DFT results

Task: estimate the LDA result for Be4TeS3 [P-43m] (remark: doubtful: it includes the strain energy of another functional's geometry).
Answer: excess enthalpy over a mechanical mixture of F-43m BeTe and F-43m BeS 83.95 meV/atom